DFT results

the study of adsorption in HSE06+D4 (starting from r²SCAN's structures) run on Bi1 Cu1 Mg2 O16 W4 [#13], (010) face, slab: large finished: adsorption energy of CO by HSE06+D4 = -0.56 eV
the study of adsorption in HSE06+D4 (starting from r²SCAN+rVV10's structures) run on Zn2BeTe3 [Cc], (010) surface, slab: large finished: adsorption energy of CO by HSE06+D4 = -0.85 eV
the study of adsorption in HSE06+D4 (starting from r²SCAN's structures) run on β-BiNbO₄, (001) face finished: adsorption energy of CO by HSE06+D4 = -0.29 eV
the study of adsorption in HSE06+D4 (starting from r²SCAN's structures) run on 2H-ZnS, (112̄0) face finished: adsorption energy of CO by HSE06+D4 = -0.39 eV
the study of adsorption in HSE06+D4 (starting from r²SCAN's structures) run on C6 Ge5 V10 [#187], (0001) face finished: adsorption energy of CO by HSE06+D4 = -0.48 eV
the study of adsorption in HSE06+D4 (starting from r²SCAN+rVV10's structures) run on monoclinic NiWO₄, (010) face, slab: large finished: adsorption energy of CO by HSE06+D4 = -0.59 eV
the study of adsorption in HSE06+D4 (starting from r²SCAN+rVV10's structures) run on AgInHfS4 [P2/m], (001) surface finished: adsorption energy of CO by HSE06+D4 = -0.72 eV
the study of adsorption in HSE06+D4 (starting from r²SCAN's structures) run on Ag3 Li1 O6 Ti2 [#12], (100) face, slab: large finished: adsorption energy of CO by HSE06+D4 = -0.46 eV